V2CrN3 (Immm) | LDA | density of states within about 0.2 eV of the Fermi level: 0.793 states/eV per atom | spin polarisation near the Fermi level: -10.43 % | largest spin moment on one atom: 1.820 μB
CrB (chromium monoboride) (Pnma, #62) | GGA-PBEsol | density of states within about 0.2 eV of the Fermi level: 0.829 states/eV per atom